Calculated properties

## Fe3(PO4)2·4H2O [P21/c]
r2SCAN+U results
O 2p electron count per atom (filled states): 5.1
centroid of the occupied O 2p PDOS (E_VBM = 0): -4.91 eV

## Ir2VGa [P4/mmm], iridium-193 Mössbauer spectra
r2SCAN results
Ir IS vs. Ir metal: 0.40 mm/s

## K2Na3H5 [C2/m]
r2SCAN results
density-of-states mass of conduction electrons: 0.67 m_e
NC (300 K): 1.4e+19 cm^-3
energy separation between the two lowest conduction bands: 1.01 eV
effective mass (holes): 2.9 m_e
hole density-of-states effective mass: 4.9 m_e
valence band effective density of states Nv at room temperature: 2.8e+20 cm^-3

## Rb4PuO5 [I4]
r2SCAN+U results
avg. Bader charge (Rb): 0.84 e
avg. Bader charge (Pu): 2.53 e
avg. Bader charge (O): -1.17 e

## C8H16Cl5NbO2 [P-1]
r2SCAN+rVV10 shifted to the HSE06 gap results
long-wavelength refractive index: 1.81
electronic dielectric constant: 3.29
real part of the complex refractive index at 589 nm: 1.88
birefringence Δn at long wavelengths: 0.144
birefringence at 589 nm: 0.177
Abbe number Vd: 16

## Sr2Pd [C2/m]
r2SCAN+rVV10 results
interband contribution to ε2 at 0.5 eV: 47
interband contribution to ε2 at 0.75 eV: 37
interband contribution to ε2 at 1 eV: 26
interband contribution to ε2 at 1.25 eV: 20
interband contribution to ε2 at 1.5 eV: 15
interband contribution to ε2 at 2 eV: 8.8

## K3NaNi2Cl9 [P-3m1]
r2SCAN+U results
theoretical energy gap Eg in the insulating spin channel: 2.30 eV

## BaFe12O19 [P63/mmc]
r2SCAN+U shifted to the HSE06 gap results
no(589 nm): 2.44
nc(589 nm): 2.34

## La2RhPd4Sb3 [P-4m2]
r2SCAN results
dNN(Pd–Sb): 2.57 Å
dNN(Rh–Pd): 2.70 Å
dNN(La–Pd): 3.28 Å

## KNiAsCl6 [P312]
r2SCAN+U+rVV10 results
mean atomic volume: 26.4 Å3/atom

## SmMoO4Cl [C2/m]
r2SCAN results
energy separation between the two highest valence bands: 0.21 eV

## CrRh4AgGa2 [P4/mmm]
r2SCAN results
resistivity–mean free path product along the worst axis: 24.9 ×10⁻¹⁶ Ω m²

## CsV2WO8 [P-3m1]
r2SCAN+U results
L* (CIELAB colour): 33
CIELAB red-green coordinate a*: -1
colour coordinate b*: -14
CIELAB chroma C*: 14

## Ta8CN7 [Fm-3m]
r2SCAN results
Ta 5d electron count per atom (filled states): 3.3
Ta 5d-band center vs. EF (occupied states): -4.91 eV
C 2p electron count per atom (filled states): 3.3
C 2p-band center vs. EF (occupied states): -6.19 eV
N 2p electron count per atom (filled states): 4.2
N 2p-band center vs. EF (occupied states): -6.95 eV

## ZnN4H8Cl2 [C2/m]
r2SCAN+rVV10 results
mh* (5° from c*): 1.2 m_e
mh* (5° from a): 3.8 m_e
mh* along b: 5.2 m_e

## Ga3Bi [Pm-3m]
r2SCAN results
DOS at the Fermi level: 0.44 per eV per atom

## MnV2O4 [P2_1/c]
r2SCAN+U results
average electron effective mass: 14.00 m_e

## Cu3Bi [P-3m1]
r2SCAN+rVV10 results
interband contribution to ε2 at 3 eV: 8.2
interband contribution to ε2 at 5 eV: 6.7

## AgSCl5 [Imma]
r2SCAN + spin-orbit coupling results
valence-band spin splitting Δv: 0.00 meV
spin-splitting parameter α of the valence band: 0.00 eV Å
conduction-band spin splitting: 0.00 meV
conduction-band spin-splitting coefficient α: 0.00 eV Å

## CuCm2O4 [I4/mmm]
r2SCAN+U results
theoretical band gap with SOC: 0.00 eV

## Mg2CrBr6 [C2/m]
r2SCAN+U+rVV10 results
average electron effective mass: 13.00 m_e

## tau-Ta2Ni21B6
r2SCAN results
Ta 5d electron count per atom (filled states): 4.0
Ta 5d-band center vs. EF (occupied states): -3.46 eV
Ni 3d electron count per atom (filled states): 8.8
Ni 3d-band center vs. EF (occupied states): -2.31 eV
B 2p electron count per atom (filled states): 2.8
B 2p-band center vs. EF (occupied states): -4.89 eV

## Zn(NH3)2Cl [C2/c]
r2SCAN+rVV10 results
DOS at the Fermi level: 0.036 per eV per atom

## B2 YCd
r2SCAN results
Y 4d electron count per atom (filled states): 2.4
Y 4d-band center vs. EF (occupied states): -1.60 eV
Cd 4d electron count per atom (filled states): 9.9
Cd 4d-band center vs. EF (occupied states): -8.92 eV